crystal & space group & system & method & remark & result \\
\hline
ordered RbI1.75Cl0.25 & Amm2 & - & r2SCAN-L & doubtful & m_h* (harmonic average over directions) 1.242 m_e \\
Zr3TaSe8 & R-3m & - & HISS & - & density of states N(E) averaged over approximately E_F ± 0.4 eV 0.258 states/eV per atom \\
Ba3Sr & P-6m2 & (11-20) surface, 8.6 Å film & DFT (PBEsol) & - & work function φ 2.43 eV \\
thoreaulite (Ta2SnO6) & - & point defect Nb(Sn), 1 in 4 & DFT (PBEsol) & - & total magnetization of the cell 3 μ_B; largest local spin magnetic moment μ_spin 0.879 μ_B \\
(10-10)-oriented Zr2Sn surface & P63/mmc & 8.7 Å film & r2SCAN+D3(BJ)-ATM & - & surface energy 1.91 J m⁻² \\
molybdenum(VI) oxide-II & P21/m & point defect Pt(Mo), 25% Pt & EV93 & - & total magnetization of the cell 2 μ_B; largest local spin magnetic moment μ_spin 0.816 μ_B \\
K2HfTaO6 & Fm-3m & point defect Sr(K), 1 in 8 & SG4 & - & density of states N(E) averaged over approximately E_F ± 0.4 eV 0.411 states/eV per atom \\
HgZn2Se2Te & P3m1 & - & MS0 & doubtful: the gap is so narrow that the bands may be inverted & average electron effective mass 0.03 m_e \\
CaMn2NP & - & (100) thin film, about 7 Å thick (on the ordered crystal's own axes), with Ni for the outermost Mn & DFT (r2SCAN) & doubtful & work function φ 3.90 eV \\
(100)-oriented Ni3Cu4 surface & C2/m & 10.8 Å film & DFT (PBEsol) & - & density of states N(E) averaged over approximately E_F ± 0.2 eV 1.018 states/eV per atom; DOS spin polarization near E_F -37.73 %; largest local spin magnetic moment μ_spin 0.479 μ_B \\
HgZn2Te3 & P3m1 & - & PET-OMat-S (machine-learned potential) & without LO-TO splitting & maximum zone-center phonon frequency (no LO-TO splitting) 174 cm-1 \\
wurtz-kesterite Li2ZnSnSe4 & - & point defect Te(Se) (site 2 of 4), 1 in 16 & SevenNet-l3i5 (machine-learned potential) & - & ΔE_sub 0.56 eV \\